{"formula": "rhombohedral NaYSSe", "sg": "R3m, #160", "case": "[0001]–[1-100] shear strain: +3%", "xc": "LDA", "E_onset (α = 10 μm⁻¹) [eV]": 2.769, "R at 589 nm [%]": 24.02, "index of refraction at 589 nm": 2.922, "Im(ñ) at 589 nm": 0.000, "index of refraction at 193 nm": 2.051, "Im(ñ) at 193 nm": 2.068}
{"formula": "orthorhombic KNaTa2O6", "sg": "Amm2, #38", "case": "+3% (100) biaxial strain, out-of-plane dimension fixed", "xc": "PBEsol", "calculated min. direct gap [eV]": 2.773}